DFT results

SnGeSe2 [No. 11], 2D sheet, 2-layer by HSE06@PBE -> ionization potential (IP) 4.9 eV
CaBe2As2 [P-3m1], (11-20) surface, 11.4 Å film by DFT-LDA -> ionization potential (IP) 4.1 eV
GeSnO4 [No. 65], (010) face, thickness t = 6.6 Å by HSE06@PBE -> ionization potential (IP) 9.0 eV
HgCd2S2Se [No. 156], (11-20) face, thickness t = 8.5 Å by DFT (PBE) -> ionization potential (IP) 5.8 eV
Al2GaAsSb2 [No. 156], (11-20) face, thickness t = 6.4 Å by DFT (PBE) -> ionization potential (IP) 4.9 eV
Y2O3 [R-3c], (0001) surface, 10.1 Å film by DFT (PBE) -> ionization potential (IP) 3.5 eV
B3NP2 [No. 44], (100) face, thickness t = 7.5 Å by vdW-DF-cx -> ionization potential (IP) 5.7 eV
MgSiO3 (magnesium metasilicate) [No. 161], (11-20) face, thickness t = 9.7 Å by PBE+D3(BJ) -> ionization potential (IP) 6.4 eV